DFT results

We ran ωB97M-V/SMD//B3LYP-D4 with no outer waters on aqueous [In(C2H4NO2)2(H2O)2]⁺ (octahedral, singlet, ligand bound by 2 amine N and 2 carboxyl O; ligand, in any protonation state: glycinate) and found that its Wiberg bond order between indium and the coordinated carboxyl oxygen is 0.37, its In–N(amine) Wiberg bond index is 0.38 and its Wiberg bond index (WBI) of the In–water bond is 0.28.
When a Se atom (bonded to 2 Ni and 2 Al of the surface) of reacted H2Se (split into Se (on Al and Ni) and 2 × H (on Ni)) on NiAl(110) (clean surface) (coverage = 1.08/nm2) is calculated with r2SCAN+rVV10 (remark: other products may be lower), the adsorbate–substrate bond distance d(Se–Ni) is 2.41 angstrom, the adsorbate–substrate bond distance d(Se–Al) is 2.54 angstrom and the height above the topmost non-hydrogen atom of the adsorbate-free surface is 1.6 angstrom.
We ran one-shot HSE06 on r2SCAN+rVV10 orbitals and geometries on a freestanding nanosheet of polar Pmn2_1-phase HfO2 with (110) faces and 5 cation layers (2 oxygen per 47 Å² of each face exchanged for 2 fluorine apiece, indices for lattice parameters 3.4, 5.1 and 3.8 Å) (remark: not checked against measurements; the k-mesh can miss a band edge) and found that its electron affinity E_vac − E_C (bulk E_C, avg. of both faces) is 3.90 eV.
When Si in place of Al at the RuAl(110) / TiN(111) (Ti-terminated) coincidence interface (substituting for Al 1.3 Å from the interface plane, one solute atom per 1.64 nm², matched at 13:21 surface cells, rotated by 11.3°, TiN strained by 1.7% and -1.2%) is calculated with r2SCAN (remark: not checked against measurements; an idealized interface, with no sites tried inside the TiN), the energy of the segregated solute minus that of the solute on a substitutional site in bulk RuAl is 0.07 eV.
We ran ωB97M-V//ωB97X-D3(BJ) on the gas-phase ion-pair formation e⁻ + HfOBr2 → HfBr2⁺ + O⁻ + e⁻ (remark: not checked against measurements) and found that its 0 K thermochemical threshold energy is 13.26 eV.
We ran PBE0-D3(BJ) on r2SCAN+rVV10 geometries on the reaction Si-O + HBr → Si-Br + H-O of one molecule with one Si-O bond in carbon-doped oxide (SiCOH) with one CH3 per Si (amorphous Si22C22O33H66 model) (attack on Si bonded to 3 O and 1 C, cleaving one typical 1.63 Å bond to O that bridges 2 Si at 130°) (remark: the same calculation in r2SCAN+rVV10 missed its lab check on reaction energies; the glass is a bond-switching model) and found that its reaction energy ΔE referenced to the isolated molecule and the bare glass, negative if favorable is 0.38 eV.
When the reaction CH3NC(CH3)O* + O* → CH3C(O)NCH2* + OH* on Ru(10-15) is calculated with rev-vdW-DF2 (remark: not checked against measurements), the reaction energy E_rxn, non-interacting separate adsorbates is 0.37 eV.
We ran r2SCAN+rVV10 with PBEsol's Born charges and ε∞ on perovskite-phase SrTiO3 (single-domain P-1 phase at 0 K, (111) thin film with -0.5% in-plane biaxial strain, axes a_pc ≤ b_pc ≤ c_pc, strain held fixed) (remark: this method missed its lab check; a very soft mode makes the permittivity uncertain normal to the film; functionals disagree over twofold along one direction; functionals disagree on whether it's polar; its symmetry isn't settled; omits the quantum motion that keeps real SrTiO3 non-polar) and found that its lowest principal static k-value is 2370, its intermediate principal static relative permittivity is 2490 and its lower bound on the highest principal static permittivity is 2400.
We ran CCSD(T) with measured sublimation enthalpies on the reaction Rh(cod)Cp(g) + 13 (CH3)2NNH2(g) → Rh(s) + 13 CH3NCH2(g) + 13 HCN(g) + 43/2 H2(g) (cod: 1,5-cyclooctadiene) and found that its enthalpy of reaction at 298 K is 15.25 eV.
We ran r2SCAN+rVV10 on a rutile-type TiO2–ZrO2 superlattice with (001) interfaces (periodic 2/2 stack of cation planes, vanishing stress tensor, sp. gr. I-4) (remark: not checked against measurements) and found that its O-projected weight of the valence band edge is 0.99, its CBM Ti fraction is 0.84, its CBM Zr fraction is 0.11 and its CBM O fraction is 0.05.
We ran scalar-relativistic PBE0 on an isolated pair of neutral Li and Xe atoms (lowest electronic state found, relative to the separate atoms) (remark: not checked against measurements) and found that its pair potential V(r) at r = 1.4 Å is 12.72 eV, its pair potential V(r) at r = 1.5 Å is 9.107 eV, its pair potential V(r) at r = 1.6 Å is 6.485 eV, its pair potential V(r) at r = 1.8 Å is 3.256 eV, its pair potential V(r) at r = 2 Å is 1.636 eV and its pair potential V(r) at r = 2.2 Å is 0.842 eV.
We ran PW6B95-D3(BJ)//ωB97X-D3(BJ) on an intermediate of the gas-phase ligand exchange TaF5 + BCl3 → TaClF4 + BCl2F (singlet, with both the old and the new bonds) (remark: not checked against measurements) and found that its enthalpy at 298 K with respect to the infinitely separated reactants is -24.4 kJ/mol.
When a Ga atom (with a share of the trapped electrons; neighbours O at 1.86, 1.88 and 2.12 Å; nearest metal Zn at 2.49 Å; 1.48 Å from the defect) at an O vacancy (charge 0; the missing O was bonded to 1 Ga and 2 Zn; nearest metals Zn at 1.4 Å, Ga at 1.5 Å, Zn at 2.2 Å, Ga at 3.2 Å and Ga at 3.5 Å) in amorphous gallium-zinc oxide (1:2 Ga:Zn) is calculated with HSE06 on r2SCAN geometries (remark: such values missed their lab check; a learned potential made the glass), the C_Q(⁷¹Ga) is 31.0 MHz and the asymmetry parameter of the nuclear quadrupole interaction is 0.76.
When C on S's site in free-standing monolayer SnS (puckered) is calculated with HSE06 (remark: an unsure charge correction; such values missed their lab check), the (+2/+1) CTL above the VBM is 0.30 eV, the (+2/+1) CTL below the CBM is 1.93 eV and the absolute (+2/+1) transition level (vacuum level = 0) is -4.91 eV.
When an O atom (bonded to 2 In, 1 Ga and 1 Zn; 2.75 Å from the defect) at interstitial H (charge -1; as H on metal; nearest metals In at 1.9 Å, In at 2.0 Å, In at 2.2 Å, Zn at 2.9 Å and In at 3.5 Å) in a-InGaZnO (In:Ga:Zn = 5:1:6) is calculated with r2SCAN (remark: not checked against measurements; a learned potential made the glass; usually not the lowest form at this charge; includes a lasting rearrangement of the glass; without the cell's charged background, about 0.2 eV higher per unit of positive charge; with the core hole its sign may differ), the ΔE_B(O 1s, initial state) with respect to the pristine-film O average is 0.38 eV and the initial-state O 1s core-level shift (CLS) from the same atom's binding energy in the pristine structure is 0.01 eV.
We ran PBEsol (partly with r2SCAN force constants) + T-matrix and Boltzmann transport on C on Al's site in AlSb (F-43m) (charge +1, no free-carrier scattering, 1e20 defects/cm³) (remark: the same calculation in r2SCAN missed its lab check on dopants that give free carriers; the defect's scattering is probably a little low) and found that its average phonon-defect scattering rate at 0.5 THz is 0.027 ns⁻¹, its average phonon-defect scattering rate at 1 THz is 0.88 ns⁻¹, its average phonon-defect scattering rate at 1.5 THz is 27 ns⁻¹, its average phonon-defect scattering rate at 2 THz is 93 ns⁻¹ and its average phonon-defect scattering rate at 3 THz is 79 ns⁻¹.